Computed values

With LDA, we obtain for Sc2CoAl (space group P4/mmm, tetragonal) a c13 of 88.79 GPa, a c33 of 110.7 GPa, a c44 of 63.01 GPa, a maximum atom-resolved spin moment of 0.000 μ_B, an isotropic Poisson ratio (VRH) of 0.319 and a polycrystalline longitudinal sound velocity of 5.976 km/s.

With HSE12s, we obtain for TaAu (space group P4/mmm, tetragonal) a c13 of 155.9 GPa, a c33 of 316.7 GPa, a c44 of 124.3 GPa, an isotropic Poisson ratio (VRH) of 0.323, a polycrystalline longitudinal sound velocity of 4.214 km/s and a polycrystalline shear wave velocity of 2.156 km/s.

Calculations on HfCdGa2 (space group P4/mmm, tetragonal) with GGA-PBEsol yield a c13 of 72.05 GPa, a c33 of 189.1 GPa, a c44 of 48.69 GPa, an isotropic Poisson ratio (VRH) of 0.292, a polycrystalline longitudinal sound velocity of 4.197 km/s and a polycrystalline shear wave velocity of 2.274 km/s.

With GGA-PBEsol, we obtain for SnB2O3F2 (space group P31m, trigonal) a c13 of 15.06 GPa, a c33 of 63.47 GPa, a c44 of 27.18 GPa, an isotropic Poisson ratio (VRH) of 0.202, a polycrystalline longitudinal sound velocity of 5.332 km/s and a polycrystalline shear wave velocity of 3.260 km/s.

Calculations on SrNiSO6 (space group P312, trigonal) with r²SCAN yield a c13 of 68.07 GPa, a c33 of 177.9 GPa, a c44 of 52.17 GPa, an isotropic Poisson ratio (VRH) of 0.283, a polycrystalline longitudinal sound velocity of 7.073 km/s and a polycrystalline shear wave velocity of 3.890 km/s.

Calculations on Sr3Mg2Ag2Sb4 (space group P-3m1, trigonal) with r²SCAN yield a c13 of 21.37 GPa, a c33 of 64.48 GPa, a c44 of 27.47 GPa, an isotropic Poisson ratio (VRH) of 0.229, a polycrystalline longitudinal sound velocity of 4.046 km/s and a polycrystalline shear wave velocity of 2.398 km/s.

Calculations on AlPSnS (space group P3m1) with r2SCAN+D3(BJ) yield a c13 of 13.66 GPa, a c33 of 29.84 GPa, a c44 of 10.94 GPa and an isotropic Poisson ratio (VRH) of 0.242.

Calculations on SrMnPb (space group P4/nmm) with GGA-PBEsol (remark: not the ground state) yield a c13 of 27.19 GPa, a c33 of 48.96 GPa, a c44 of 20.00 GPa, a maximum atom-resolved spin moment of 3.769 μ_B, a mL (most magnetic element) of 0.062 μ_B and an isotropic Poisson ratio (VRH) of 0.258.

Calculations on Cd4MgS5 (space group I-4m2) with GGA-PBEsol yield a c13 of 54.35 GPa, a c33 of 71.96 GPa, a c44 of 26.13 GPa, an isotropic Poisson ratio (VRH) of 0.368, a polycrystalline longitudinal sound velocity of 4.412 km/s and a polycrystalline shear wave velocity of 2.013 km/s.

Calculations on SrLu2HfO6 (space group R-3) (on the lattice of SrLa2HfO6) with GGA-PBEsol yield a c13 of 26.91 GPa, a c33 of 163.7 GPa, a c44 of 41.98 GPa, an isotropic Poisson ratio (VRH) of 0.230, a polycrystalline longitudinal sound velocity of 4.611 km/s and a polycrystalline shear wave velocity of 2.729 km/s.

With LDA, we obtain for CdAlAsTe (space group R3m, rhombohedral) a c13 of 39.52 GPa, a c33 of 115.4 GPa, a c44 of 21.39 GPa, an isotropic Poisson ratio (VRH) of 0.319, a polycrystalline longitudinal sound velocity of 4.222 km/s and a polycrystalline shear wave velocity of 2.179 km/s.

Calculations on GdCoPb5 (space group P4/mmm, tetragonal) with GGA-PBEsol yield a c13 of 47.21 GPa, a c33 of 90.47 GPa, a c44 of 7.39 GPa, a maximum atom-resolved spin moment of 6.921 μ_B, an isotropic Poisson ratio (VRH) of 0.386 and a polycrystalline longitudinal sound velocity of 2.621 km/s.